PBEsol on r2SCAN+rVV10 geometries predicts that a slab model of the monoclinic ZrO₂ (1̄11) surface (P21/c, free-standing, 6 cation layers) (bare, doped with 2 Sc for Zr and 1 O vacancy per 44 Å² cell, dopants in the second cation layer) (remark: the same calculation in r2SCAN+rVV10 missed its lab check; includes a move of the O vacancy to the surface) has a segregation energy relative to the film midplane, with E_seg < 0 meaning segregation is favourable of -0.297 eV per Sc.